Calculated properties

gas-phase reaction Ta(NtBu)I3 → Ta(NtBu)I2 + I / PBE0-D3(BJ) / Ta-I distance to the leaving ligand in the reactant: 2.642 Å / total Wiberg-Mayer bond order to the leaving ligand: 1.03 / relaxed force constant of the bond that breaks: 184 N/m / Bader charge on the leaving ligand in the reactant: -0.48 e / electronic dissociation energy to unrelaxed fragments: 391 kJ/mol